Simulation summary

Within r²SCAN, the cubic Sr2Al3O6 (110) surface (I-43m) is found to have a work function Φ of 3.0 eV.

Within r²SCAN, the (01-18) surface of ZrFe3 (R-3m) is found to have a work function Φ of 3.8 eV.